Simulation summary

With r2SCAN, we obtain for N on Te's site next to interstitial H in ZnTe (F-43m) (remark: the host may rearrange around N_Te–H_i(-2)) a (0/-2) charge transition level above the VBM of 1.64 eV.
With r²SCAN with HSE06 band edges, we obtain for a Ba monovacancy (V_Ba) in cubic perovskite barium tin oxide (Δμ at the growth limit of lowest defect ΔHf) a defect formation enthalpy with the Fermi energy at midgap of 3.57 eV.
With r2SCAN, we obtain for the (100) Mn3Ge5 surface (P-4n2) (Ge (out of 3 Ge) termination above Ge, Ge, 2 Ge (out of 3 Ge), 6 Mn and 3 Ge) an isotropic part of the surface stress tensor (positive for tension) of 0.3 N/m.
With r²SCAN with HSE06 band edges, we obtain for a Sn-for-Bi substitution (Sn_Bi) in Bi2GeO5 (Cmc21) a (+1/-1) charge transition level above the VBM of 2.32 eV and a (+1/-1) charge transition level below the CBM of 1.45 eV.
Calculations on an O-for-P substitution (O_P) in MgBeSn2P4 (I-4) with r²SCAN with HSE06 band edges yield a (+1/0) charge transition level above the VBM of 0.53 eV, a (+1/0) charge transition level below the CBM of 1.35 eV, a (0/-1) charge transition level above the VBM of 0.88 eV and a (0/-1) charge transition level below the CBM of 1.00 eV.
Calculations on a Mg–Sc defect pair (Mg_Hf–Sc_Hf) in ferroelectric orthorhombic hafnium dioxide with PBE0 (remark: the host may rearrange around Mg_Hf–Sc_Hf(+1)) yield a (+1/0) charge transition level above the VBM of 0.88 eV.
With r²SCAN with HSE06 band edges, we obtain for a N-for-O substitution (N_O) in calcium monoaluminate (P21/c) (4e site (0.21, 0.07, 0.04)) an emission linewidth at 300 K for electron capture by the 0 charge state of 0.75 eV.
With r2SCAN, we obtain for the (113) tetragonal lanthanum iron arsenide oxide surface (0.5 As (out of Fe2As2) termination above La, from the bulk band edges) an ionization potential of 3.16 eV.
Calculations on the (001) surface of Ba2ReO5 (Pnma) (ending in Ba over O, from the bulk band edges) with HSE06 (remark: The ionisation energy lies outside the usual range, so it may be wrong) yield an E_vac − E_CBM of 0.98 eV.
Calculations on a random alloy of Bi0.9Lu0.1VO4 (I41/a) with r2SCAN yield an average lutetium–oxygen nearest-neighbour (NN) separation of 2.35 Å and an average bismuth–oxygen nearest-neighbour (NN) separation of 2.45 Å.
Calculations on BaSF (C2/m) with r2SCAN yield an energy above the convex hull of 0.0 meV/atom, an atomization energy per atom of 4.90 eV per atom and a ρ_calc of 4.57 g/cm3.
Calculations on a Cd self-interstitial (Cd_i) in HgCd3S4 (P-43m) (Δμ at the growth limit of lowest defect ΔHf) with r²SCAN+rVV10 with HSE06 band edges (remark: further charges may be stable) yield a defect formation enthalpy with the Fermi energy at midgap of 1.21 eV.
With r2SCAN, we obtain for the (001) indium oxide fluoride surface (Fddd) (a half layer of F termination above O) a surface formation energy of 1.35 J/m².
With HSE06, we obtain for Ca vacancy in CaS3O10 (P21/c) a (0/-1) charge transition level above the VBM of 1.21 eV, a (0/-1) charge transition level below the CBM of 6.07 eV, a (-1/-2) charge transition level above the VBM of 1.60 eV and a (-1/-2) charge transition level below the CBM of 5.68 eV.
With r²SCAN with HSE06 band edges, we obtain for a S monovacancy (V_S) in Bi3In4S10 (P-1) (2i position, fractional coordinates 0.37, 0.52, 0.9) (remark: further charges may be stable) an E_ZPL (hole capture, initial charge +3) of 0.82 eV, a reorganization energy for hole capture by the q = +3 defect of 0.88 eV, an average vibrational quantum for hole capture by a center of charge +3 of 12 meV, a Huang–Rhys factor (lower bound) for hole capture in the +3 charge state of 73.0 and a classical activation barrier to radiationless hole capture at a centre of charge +3 of 0.00 eV.
Calculations on a H interstitial (H_i) in CuNb13O33 (C2/m) with DD-RSH-CAM (remark: By its imaginary polar vibration the perfect crystal would distort at 0 K, and these numbers are for the undistorted form) yield a (+1/0) charge transition level above the VBM of 3.02 eV and a (+1/0) charge transition level below the CBM of 0.00 eV.